## Mg2SnSiN4 [I-4]
HSE06@PBE results
calculated smallest direct gap: 3.513 eV

## Pt4SSe7 [Pm]
GGA-PBEsol results
density of states within about 0.4 eV of the Fermi level: 0.244 states/eV per atom